Calculated properties

1. ferroelectric Pca2_1 Hf$_{0.5}$Zr$_{0.5}$O$_{2}$(001) film sandwiched between W(110) electrodes under short-circuit conditions, 8 cation planes thick, ordered alloy, bcc W strained to fit the film, abrupt single-domain model, polarization counted from cubic fluorite, with Hf in place of all the outermost cations at its top interface, polarized toward the top interface: r2SCAN+rVV10 (remark: not checked against measurements) internal electric field along the film normal (positive along the polarization) 2.6 MV/cm
2. MFM capacitor at V = 0 (film: Pca21 Hf$_{0.5}$Zr$_{0.5}$O$_{2}$ (001), both electrodes: TiN (111) with Ti termination), 8 cation planes thick, ordered alloy, rock-salt TiN strained to fit the film, abrupt single-domain model, polarization counted from cubic fluorite, with Sc in place of all the outermost cations and 1/2 O removed for each outermost cation at its top interface, polarized toward the top interface: RPBE on r2SCAN+rVV10 geometries (remark: not checked against measurements; the film became distorted at an interface) internal electric field along the film normal (positive along the polarization) -2.3 MV/cm
3. ferroelectric Pca2_1 HfO$_{2}$(001) film sandwiched between Zr(0001) electrodes under short-circuit conditions, t = 8 cation layers, hcp Zr strained to film, monodomain, abrupt interfaces, P = 0 for cubic fluorite: LDA on r2SCAN+rVV10 geometries (remark: not checked against measurements; the electrode is strained by up to 7.1%; an electrode reconstructed) internal electric field along the film normal (positive along the polarization) 1.5 MV/cm
4. ferroelectric Pca2_1 Hf$_{0.5}$Zr$_{0.5}$O$_{2}$(001) film sandwiched between Mo(110) electrodes under short-circuit conditions, 8 cation monolayers of ordered alloy, misfit taken up by straining the bcc Mo, abrupt interfaces, no domain walls, 1/6 ML of O added at the top interface (ML = one per outermost cation), downward polarization referred to cubic fluorite: PBEsol on r2SCAN+rVV10 geometries (remark: not checked against measurements) internal electric field along the film normal (positive along the polarization) 1.2 MV/cm